Simulation summary

Q: What does DFT (r2SCAN) give for a Zn atom (bonded to 4 O; 2.38 Å from the defect) at interstitial H (charge +1; as a hydroxyl; nearest metals Zn at 2.3 Å, Zn at 2.4 Å, Zn at 2.6 Å, Zn at 2.6 Å and Zn at 2.6 Å) in amorphous In-Zn oxide (In:Zn = 1:2) (remark: not checked against measurements; a learned potential made the glass; without the cell's charged background, about 0.2 eV higher per unit of positive charge; with the core hole its sign may differ)?
A: The Zn 1s BE shift (initial state only) vs. mean Zn BE of the defect-free film is 0.17 eV and the initial-state Zn 1s core-level binding energy shift relative to the same atom in the defect-free structure is 0.35 eV.

Task: estimate the DFT (r2SCAN) result for a Zn atom (bonded to 4 O; 3.14 Å from the defect) at an O vacancy with one H 2.5 Å away (charge -1; as H on metal; the missing O was bonded to 1 Ga and 3 Zn; the metals nearest to the vacant site are Ga at 1.6 Å, Zn at 1.6 Å, Zn at 1.7 Å, Zn at 2.5 Å and Ga at 3.2 Å) in amorphous Ga-Zn oxide (Ga:Zn = 1:5) (remark: not checked against measurements; a learned potential made the glass; metals trap two of the electrons, and in HSE06 such forms are almost never as stable as charge +1; without the cell's charged background, about 0.2 eV higher per unit of positive charge; with the core hole its sign may differ).
Answer: Zn 1s BE shift (initial state only) vs. mean Zn BE of the defect-free film -0.54 eV and initial-state Zn 1s core-level binding energy shift relative to the same atom in the defect-free structure -0.46 eV